Computed values

| Compound | Space group | experimental value | Method | Remark | ΔH_f [eV atom⁻¹] |
|---|---|---|---|---|---|
| anticotunnite Rb2S | - | Rb2S (Fm-3m): formation enthalpy -361 kJ/mol (298 K) | SevenNet-l3i5+D3(BJ) (machine-learned potential) | - | -1.1 |
| tetragonal TaSbO5 | I4mm | - | MS2 | doubtful: it includes the strain energy of another functional's geometry | -2.0 |
| tetragonal YScAlN3 | I4mm | - | DFT (PBE) | - | -1.4 |
| tetragonal Mg2SnCdSe4 | P4/mmm | - | MACE-MPA-0 (machine-learned potential) | - | -0.8 |
| trigonal ZrSi7C8 | P3m1 | - | PET-OMat-S (machine-learned potential) | - | -0.2 |
| Bi2SbTe3 | P-3m1 | - | rSCAN | doubtful: it includes the strain energy of another functional's geometry | 0.0 |
| rhombohedral CdTi2SnO6 | R3 | - | LAK | doubtful: it includes the strain energy of another functional's geometry | -2.5 |
| orthorhombic DyCoGa | Pnma | - | DFT (PBE) | - | -0.5 |
| orthorhombic Ta3NbP4 | Pmm2 | - | DFT (PBEsol) | doubtful: it includes the strain energy of another functional's geometry | -1.0 |
| monoclinic PtNi3GeSi3 | Pm | - | BLYP | - | -0.3 |
| monoclinic In6TeSSe4 | Cm | - | optB88-vdW | doubtful: it includes the strain energy of another functional's geometry | -0.5 |
| W4MoN5 | P-6m2 | - | MACE-MPA-0 (machine-learned potential) | - | -0.3 |
| trigonal Bi2MnGeTe5 | P3m1 | - | DFT (PBEsol) | doubtful: it includes the strain energy of another functional's geometry | -0.1 |
| tetragonal Na2HCl | P4/mbm | - | PET-OMAD-S (machine-learned potential) | - | -0.9 |
| rhombohedral Sc2GaAlO6 | R3 | - | DFT (PBE) | - | -3.0 |
| monoclinic Pb3Nb2O8 | C2 | - | r2SCAN meta-GGA | doubtful: it includes the strain energy of another functional's geometry | -2.2 |